formula, theory, remark, "log10 of the reverse rate coefficient in s⁻¹ per surface site at 300 °C, for unit coverages of the reacting species"
reaction Mo((CH3)3CN)2Cl2* → Mo((CH3)3CN)Cl2* + (CH3)3CN* on Mo(110), harmonic transition-state theory on r²SCAN+rVV10//rev-vdW-DF2, "the same calculation in rev-vdW-DF2 missed its lab check on barriers; a bond is so stretched that an adsorbate may be little more than its pieces; the barrier may be far too high, as the path may not begin at the reactant's lowest pose; it probably has a faster way to split; further bonds break past the saddle", 1.4